DFT results

formula; symmetry; system; method; remark; result
diamond-cubic germanium; -; carbon at a substitutional site adjacent to phosphorus at a substitutional site, at the measured lattice, charge -1, atom: C with 3 Ge at 1.94 to 1.95 Å, part of the defect; r²SCAN ΔSCF; "such values missed their lab check; one k-point can split like atoms by about 0.3 eV"; "C 1s core-level shift with respect to C_Ge in the 0 charge state -1.91 eV; initial-state C 1s binding-energy shift with respect to the C_Ge defect with charge 0 -1.79 eV; final-state component of the C 1s CLS (vs. C_Ge with q = 0) -0.12 eV"
aqueous conversion of [Ru(C5H8NO4)(OH)(H2O)3]⁺ (octahedral, doublet, ligand bound by 1 amine N and 1 carboxyl O, protonated at carboxyl O) to [Ru(C5H7NO4)(H2O)3]⁺ (octahedral, doublet, ligand bound by 1 amine N and 2 carboxyl O); -; "balanced by liquid water; ligand, in any protonation state: L-glutamate"; ωB97M-V/SMD//B3LYP-D4 with no outer waters; not checked against measurements; standard Gibbs energy change at 25 °C -6.0 kJ/mol
α-cristobalite SiO2(101) at a surface fluorine density of 4.9 nm⁻²; -; reaction Si* + F* + CH3COOH(g) → Si(CH3COO)* + HF(g) at a top Si atom (originally bonded to 3 O and 1 F), simulation cell with a 1.63 nm² cross-section parallel to the surface; r²SCAN+rVV10; not checked against measurements; reaction energy for uptake of the ligand 0.49 eV
reaction HiPr-amd* → iPr-amd* + H* on Cu(111); -; HiPr-amd: N,N'-diisopropylacetamidine, iPr-amd: N,N'-diisopropylacetamidinate; harmonic transition-state theory on optB88-vdW//rev-vdW-DF2; the same calculation in rev-vdW-DF2 missed its lab check on barriers; "log10 of the forward rate coefficient in s⁻¹ at 200 °C 3.6; log10 of the forward rate coefficient in s⁻¹ at 300 °C 5.2; log10 of the forward rate coefficient in s⁻¹ at 400 °C 6.3; common logarithm of the rate constant of the back reaction in s⁻¹ per site, at 300 °C and unit coverages 6.6; log10 of the reactive uptake coefficient per gas-surface collision at T = 300 °C -2.7"
W(110) with one top-layer W atom replaced by N; -; N displaced from the lattice site after relaxation; r²SCAN+rVV10 on rescaled rev-vdW-DF2 geometries; "the same calculation in rev-vdW-DF2 missed its lab check on pure metals; metastable, as the impurity lies lower away from the site"; "ΔE for host + NH3(g) → host with N in place of one W + 3/2 H2(g) + W(s) 0.90 eV; energy of the impurity at this site relative to the same kind of site 4.4 Å deep (negative means more stable here) -2.40 eV"
gas-phase dissociative ionization e⁻ + SnMeEt → SnEt + CH3⁺ + 2 e⁻; -; -; ωB97M-V//ωB97X-D3(BJ); not checked against measurements; thermochemical threshold E_th(0 K) 12.12 eV
Si(100) 2×1 with both atoms of every dimer bearing one Cl; -; "etch step (*Si)SiCl3 + *Si-Cl → *Si-*Si + SiCl4(g) (SiCl4 leaving, with a neighbour's Cl; once the site has reacted with 2 Cl2), simulation cell with a 1.18 nm² cross-section parallel to the surface"; RPBE//r²SCAN+rVV10; "r2SCAN+rVV10 missed its lab check on barriers; includes the strain of a crowded layer"; "activation energy -0.20 eV; reverse activation energy from the adsorbed products 2.16 eV; overall energy barrier, desorption included (largest energy rise from any state to any later state) 0.11 eV"
the reaction SiBrCl2* → SiBrCl* + Cl* on Si-terminated tetragonal MoSi2(112); -; -; harmonic transition-state theory on RPBE//rev-vdW-DF2; the saddle is mainly another motion than the bond's breaking; "log10 of the forward rate coefficient in s⁻¹ at 200 °C 6.5; log10 of the forward rate coefficient in s⁻¹ at 300 °C 7.4; log10 of the forward rate coefficient in s⁻¹ at 400 °C 8.1; common logarithm of the rate constant of the back reaction in s⁻¹ per site, at 300 °C and unit coverages 5.9"
neutral complex [Al(C3H2O4)(OH)(H2O)3] in water; -; "octahedral, singlet, ligand bound by 2 carboxyl O; ligand, in any protonation state: malonate"; B3LYP-D4/C-PCM with no outer waters; -; "bond distance from aluminum to the nearest carboxyl oxygen of the ligand 1.862 Å; maximum bond length d(Al–O) to the ligand's carboxyl oxygen 1.867 Å; Al–OH bond length 1.782 Å; d_min(Al–OH2) 1.987 Å; longest Al–O(aqua) distance 2.000 Å"
AlN(0001) with 3/4 ML of F (1 ML = one per top-layer Al atom); -; "Al atom (in AlCl2; bonded to 2 Cl, and to 2 F of the surface) of reacted AlCl3 (split into AlCl2 (on Al and F) and Cl (on Al)), adsorption density 1.00 nm⁻²"; r²SCAN ΔSCF on r²SCAN+rVV10 geometries; "its lab check passed, but had no case like this; the slab has an unscreened polarization field; the slab's own field lowers the top's lines by roughly 0.55 eV against the substrate's; other products may be lower"; "Al 2p3/2 binding energy shift relative to the substrate peak 2.53 eV; initial-state Al 2p3/2 chemical shift referenced to the substrate signal 1.70 eV"
TiH(NH2)Cl* → TiH(NH2)* + Cl* on N/Ti-terminated TiN(100); -; -; rev-vdW-DF2; this method puts whole depositions too far uphill; ΔE_rxn (species adsorbed separately) 1.11 eV
fcc rhodium; -; -; PBEsol + Boltzmann transport; -; "electron mean free path λ at 295 K, from the ρλ product and the phonon-limited resistivity 7.85 nm; current-weighted electron mean free path at 295 K 8.53 nm"
rhombohedral Nb2Be17; R-3m; r2SCAN lattice parameters and atomic positions; r²SCAN + Boltzmann transport with a constant mean free path; this method missed its lab check; "effective carrier density derived from the magnitude of the averaged Hall coefficient at 295 K 2.10 ×10²² cm⁻³; 295 K Hall mobility per nm of MFP 1.96 cm2/V·s"
gas-phase reaction Ta(NtBu)(NMe2)3 + NH3 → Ta(NtBu)(NH2)(NMe2)2 + HNMe2; -; -; CCSD(T)//PBE0-D3(BJ); not checked against measurements; ΔH(298 K) of reaction 14.8 kJ/mol
gas-phase dissociative electron attachment e⁻ + MoO2EtCl → MoO2Cl + C2H5⁻; -; -; r²SCAN-D4//ωB97X-D3(BJ); not checked against measurements; thermochemical threshold E_th(0 K) 3.21 eV
L21 Cu2TiAl; -; (001) single crystal, transport along [110], fully diffuse surface scattering (p = 0); r²SCAN + a Boltzmann size-effect model; "not checked against measurements; its bulk resistivity comes from a calculation that missed its lab check"; "electrical resistivity as a 5 nm thin film at 295 K 23.6 μΩ·cm; electrical resistivity as a 10 nm thin film at 295 K 19.7 μΩ·cm; electrical resistivity as a 20 nm thin film at 295 K 17.6 μΩ·cm"
an adatom of Ni on free-standing monolayer h-BN; -; -; rev-vdW-DF2; not checked against measurements; binding energy of the free neutral atom to the sheet (positive if bound) 1.14 eV
the reaction CH2CH* → CH2* + CH* on Si-terminated Mo5Si3(110); -; -; r²SCAN+rVV10//rev-vdW-DF2; the same calculation in rev-vdW-DF2 missed its lab check; E_a from the adsorbed reactant 0.95 eV
amorphous InGaZnO_x (In/Ga/Zn molar ratio 4/2/3); -; "O atom (bonded to 3 In; 2.94 Å from the defect) at an O vacancy holding one H (charge -1; as H on metal; the missing O was bonded to 1 In, 1 Ga and 2 Zn; nearest metals In at 1.4 Å, In at 2.1 Å, In at 2.1 Å, Zn at 3.0 Å and Ga at 3.4 Å)"; r2SCAN meta-GGA; "such values missed their lab check; a learned potential made the glass; metals trap two of the electrons, and in HSE06 such forms are almost never as stable as charge +1"; "¹⁷O C_Q 4.48 MHz; electric-field-gradient (EFG) asymmetry η 0.29"
wurtzite gallium nitride; -; substitutional arsenic impurity at the nitrogen site adjacent to a vacancy on the gallium sublattice, total magnetization (μB): 0 for q = -1, 1 for q = -2; DD-r²SCAN + one-dimensional multiphonon theory with HSE06 coupling; "the same atoms are lower as another defect; a lower electronic state was found; one charge is never the lowest (negative U); such values missed their lab check badly, and real capture can be far faster"; direct NMP electron capture cross section, 300 K, charge state -1 1.2e-18 cm²
N dangling bond (backed by three Al) with S in place of the N near the interface of Al2O3 on Al0.25Ga0.75N(0001); -; 1.3 Å deep in Al0.25Ga0.75N, interface 2, N-face (000-1) Al0.25Ga0.75N/Al2O3; HSE06 hybrid DFT; "one site in one model; not checked against measurements"; passivation reaction energy (negative if exothermic) exchanging atoms with orthorhombic S8 and N2 molecules (Fermi level at mid-gap of Al0.25Ga0.75N) -1.20 eV
monoclinic gallium oxide; -; substitutional nitrogen impurity at the oxygen site adjacent to a vacancy on the gallium sublattice, most stable configuration of each charge state; DD-r²SCAN; not checked against measurements; "charge-state +3 relaxation volume, Fermi level pinned to the valence band edge -0.9 Å^3; V_rel (q = +3, E_F = CBM) 20.7 Å^3"
FSG dielectric (SiOF) with [F] = 7 at.% (Si36F8O68); -; one He atom, transition state at a single cell's bottleneck: centre to nearest atom of the empty glass 2.1 Å, ring composition 7 Si and 7 O, shortest guest–glass separation He···O 2.37 Å; r²SCAN+rVV10; the glass is a bond-switching model; "He Bader charge -0.01 e; displacement of the most displaced atom of the amorphous host 0.33 Å; ΔE_strain of the amorphous host 0.07 eV"
β-Si3N4 (0001) facet functionalized with NH2 at 6.0/nm² and NH at 6.0/nm²; -; "N atom (in C7H13HfN2; bonded to 2 H and Hf; donating an H bond to N) of the adsorbed product of the step N-Hf(C5H5)(NMe2)2* + NH3 → N-Hf(C5H5)(NH2)(NMe2)* + HNMe2 (earlier: HfCp(NMe2)3 binds at N-H and loses NMe2 as HNMe2), adsorption density 0.67 nm⁻²"; r²SCAN ΔSCF on r²SCAN+rVV10 geometries; "its lab check passed, but had no case like this; the product may have lower forms"; "N 1s core-level binding energy (CLBE, from the surface's pre-adsorption vacuum level, aligned to one measured peak) 401.38 eV; N 1s binding energy shift relative to the substrate peak 0.96 eV; initial-state N 1s chemical shift referenced to the substrate signal 0.46 eV; N 1s XPS shift due to final-state effects, measured from the substrate's own peak 0.50 eV"
C; Fd-3m; S on C's site, charge +1, 1 unpaired electron; r2SCAN meta-GGA; -; "smallest eigenvalue of the on-site force-constant matrix of S 36.4 eV/Å²; intermediate principal value of the onsite force-constant tensor Φ_ii of the sulfur atom 50.4 eV/Å²; on-site IFC of S (stiffest axis) 50.4 eV/Å²"
the reaction SiOC(CH3)(CHC(CH3)(O))* → acac* + Si* on Ni(111); -; acac: acetylacetonate; harmonic transition-state theory on optB88-vdW//rev-vdW-DF2; the same calculation in rev-vdW-DF2 missed its lab check on barriers; "log10 of the forward rate coefficient in s⁻¹ at 200 °C 6.4; log10 of the forward rate coefficient in s⁻¹ at 300 °C 7.6; log10 of the forward rate coefficient in s⁻¹ at 400 °C 8.4; common logarithm of the rate constant of the back reaction in s⁻¹ per site, at 300 °C and unit coverages 10.4"
Li9Al4; C2/m; r2SCAN structure, axes b < c < a; PBEsol + Boltzmann transport with a constant relaxation time; "the same calculation in r2SCAN missed its lab check on Hall coefficients for a constant mean free path; a component's sign depends on the scattering that is assumed"; direction-averaged ordinary low-field Hall coefficient R_H at 295 K (negative for electrons) -0.232 ×10⁻¹⁰ m³/C
aqueous oxidation of the Si-Si bond of Si(SiH3)(OH)2-SiH3 (a cluster model of silicon) by H2O2 with F⁻; -; 1 mol dm⁻³ preassociated etchant, 3 further water molecules treated explicitly, oxidation in more than one elementary step; ωB97M-V/C-PCM//B3LYP-D4; "this method missed its lab check; the change with temperature is unreliable"; log10 of the Eyring rate constant per bond (s⁻¹) at 80 °C and 1 M preassociated etchant 4.1
monoclinic HfO2; P21/c; interstitial N, charge +2, spin 1/2, about C1 symmetry, nucleus: Hf with 7 O at 2.03 to 2.26 Å and 1 N at 2.93 Å, 2.93 Å from the atom with the most spin; HSE06 hybrid DFT; the isotropic part lacks core polarization; "¹⁷⁷Hf isotropic hyperfine parameter a_iso 20.9 MHz; ¹⁷⁷Hf anisotropic hyperfine parameter b (A∥ = a + 2b) 1.63 MHz"
gas-phase reaction Ni(CO)3(N2) → Ni(CO)3 + N2; -; -; a collision-limit estimate on CCSD(T)//PBE0-D3(BJ); "not checked against measurements; at the collision or kT/h limit"; "log10 k_∞ (s⁻¹), upper bound, 300 °C 13.1; log10 k_∞ (s⁻¹), upper bound, 400 °C 13.1"
aqueous [Al(C10H12N2O8)]⁻; -; "distorted octahedral, singlet, ligand bound by 2 amine N and 4 carboxyl O; ligand, in any protonation state: ethylenediaminetetraacetate"; ωB97M-V/SMD//B3LYP-D4 with no outer waters; -; "smallest Wiberg bond index for carboxy O atoms bound to Al 0.41; largest Wiberg bond index between Al and a carboxyl O of the ligand 0.44; Al–ligand Wiberg bond order (amine N donor) 0.29"
fluorine-passivated wurtzite ZnO(10-10) with 11.9 fluorine atoms per nm²; -; reaction Zn(Me2amd)2* → Zn vacancy + Zn(Me2amd)2(g) (Me2amd = N,N'-dimethylacetamidinate) at a top Zn atom (originally bonded to 4 F and 1 O), simulation cell with a 1.34 nm² cross-section parallel to the surface; RPBE//r²SCAN+rVV10; "not checked against measurements; the surface is metastable, as it has a lower form"; etch product desorption energy 0.02 eV